* Co₂RuO₄ (#74): r²SCAN+U mean atomic volume 11 A^3/atom